Simulation summary

Task: estimate the BEEF-vdW result for FeNi2 in P-62m.
Answer: density of states within about 0.4 eV of the Fermi level 0.948 states/eV per atom, spin polarisation near the Fermi level -52.67 % and largest spin moment on one atom 2.714 μB

Q: What does HSE12 give for a neutral Sn vacancy (site 4 of 6) in Sn3Ge3Si in Cm, No. 8 (calculated in a cell of 42 atoms) (remark: doubtful)?
A: The density of states within about 0.4 eV of the Fermi level is 0.105 states/eV per atom.

Task: estimate the hybrid DFT (HSE06) result for the Ba-Pt-Cu compound Ba2PtCu in R3m, No. 160.
Answer: density of states within about 0.4 eV of the Fermi level 0.586 states/eV per atom

Q: What does DFT (LDA) give for palladium nickel telluride (PdNiTe) in Pnma, No. 62?
A: The density of states within about 0.4 eV of the Fermi level is 0.546 states/eV per atom.

Task: estimate the DFT (LDA) result for Ti5Mo3Al4N4 in P3m1.
Answer: density of states within about 0.4 eV of the Fermi level 0.546 states/eV per atom

Task: estimate the hybrid DFT (HSE06) result for neutral Nb on the Ta site in Ta-Nb-Mo compound TaNbMo6 in P4/mmm, No. 123 (calculated in a cell of 32 atoms).
Answer: density of states within about 0.4 eV of the Fermi level 0.411 states/eV per atom

Task: estimate the DFT (r2SCAN) result for a neutral Y vacancy in Y3ScO in Pm-3m (35-atom cell).
Answer: density of states within about 0.4 eV of the Fermi level 1.167 states/eV per atom

Task: estimate the r2SCAN+rVV10 result for hafnium copper gallium carbide (Hf4CuGaC2) in P-6m2, No. 187.
Answer: density of states within about 0.4 eV of the Fermi level 0.450 states/eV per atom

Q: What does DFT (PBEsol) give for tungsten molybdenum chromium nitride (W2Mo5CrN8) in P3m1, No. 156?
A: The density of states within about 0.4 eV of the Fermi level is 0.463 states/eV per atom, the shear modulus (Hill average) is 231.7 GPa, the Young's modulus (Hill average) is 578.8 GPa, the elastic constant C11 is 661.9 GPa, the elastic constant C12 is 222.2 GPa and the elastic constant C13 is 222.2 GPa.

Q: What does r2SCAN+SOC give for neutral interstitial Xe in lanthanum lead selenide (La5Pb3Se) in P6_3/mcm, No. 193 (calculated in a cell of 36 atoms)?
A: The density of states within about 0.4 eV of the Fermi level is 0.691 states/eV per atom.

Q: What does DFT (PBEsol) give for a Ge substitutional on Sn in Rh-Sn compound Rh7Sn in Fm-3m, No. 225 (on 1 of 4 sublattice sites)?
A: The density of states within about 0.4 eV of the Fermi level is 1.083 states/eV per atom.

Q: What does DFT (LDA) give for a Cu substitutional on Pd in Mg-Pd-Ni-In compound MgPdNiIn in F-43m, No. 216 (25% Cu doping)?
A: The density of states within about 0.4 eV of the Fermi level is 0.478 states/eV per atom.

Task: estimate the DFT (PBEsol) result for the Ni-Fe-Co-Pd compound Ni2Fe2Co2Pd in Pm, No. 6.
Answer: density of states within about 0.4 eV of the Fermi level 1.179 states/eV per atom, spin polarisation near the Fermi level -52.47 %, largest spin moment on one atom 2.601 μB and energy of mixing from Ni2Fe2Co3 and Ni2Fe2Pd3 in the R3m structure 29.68 meV/atom

Task: estimate the DFT (LDA) result for Hf3Ir2CuAl3 in P31m.
Answer: density of states within about 0.4 eV of the Fermi level 0.368 states/eV per atom

Task: estimate the hybrid DFT (HSE06) result for a neutral Pd vacancy in Ba2Pd6SiP in R-3m (30-atom cell).
Answer: density of states within about 0.4 eV of the Fermi level 0.312 states/eV per atom

Q: What does hybrid DFT (HSE06) give for V substituting for Nb (site 1 of 2) in NbC in P63/mmc (1 in 24)?
A: The density of states within about 0.4 eV of the Fermi level is 0.329 states/eV per atom.

Task: estimate the hybrid DFT (HSE06) result for a Pd substitutional on Cu (site 2 of 2) in Ba-Sr-Cu compound BaSr3Cu2 in C2/m, No. 12 (on 1 of 12 sublattice sites).
Answer: density of states within about 0.4 eV of the Fermi level 0.710 states/eV per atom

Q: What does GFN1-xTB (tight binding) give for NbW3S4Se4 in P-6m2, No. 187 (remark: doubtful: it relaxed to a cell whose proportions differ from the given one's by over 8%)?
A: The density of states within about 0.4 eV of the Fermi level is 0.380 states/eV per atom.

Q: What does DFT (PBEsol) give for a Zn substitutional on Ga (site 3 of 5) in Ga5N3P2 in R3m, No. 160 (on 1 of 15 sublattice sites)?
A: The density of states within about 0.4 eV of the Fermi level is 0.081 states/eV per atom.

Task: estimate the DFT (PBEsol) result for Re substituting for Sn in delta-AuSn in P63/mmc (1 in 16).
Answer: density of states within about 0.4 eV of the Fermi level 0.423 states/eV per atom, spin polarisation near the Fermi level -3.28 % and largest spin moment on one atom 1.510 μB

Task: estimate the DFT (LDA) result for CuAl2-type Cr2B.
Answer: density of states within about 0.4 eV of the Fermi level 0.833 states/eV per atom

Q: What does DFT (PBEsol) give for a Co substitutional on Cu (site 1 of 2) in Pt-Cu compound Pt3Cu4 in R3, No. 146 (on 1 of 16 sublattice sites)?
A: The density of states within about 0.4 eV of the Fermi level is 0.742 states/eV per atom, the spin polarisation near the Fermi level is -12.30 %, the net spin moment of the cell is 2.556 μB and the largest spin moment on one atom is 1.701 μB.

Q: What does r2SCAN+SOC give for a neutral Sr interstitial in Sr4Bi2Sb in I-42d (28-atom cell)?
A: The density of states within about 0.4 eV of the Fermi level is 0.401 states/eV per atom.

Task: estimate the DFT (PBEsol) result for neutral Ni on the Fe site (next to 4 B, 8 Co, 2 Fe and 1 Ni) in iron cobalt nickel boride (Fe3Co4NiB4) in Cmm2, No. 35 (calculated in a cell of 36 atoms).
Answer: density of states within about 0.4 eV of the Fermi level 0.864 states/eV per atom, spin polarisation near the Fermi level -32.25 %, net spin moment of the cell 25.77 μB and largest spin moment on one atom 1.906 μB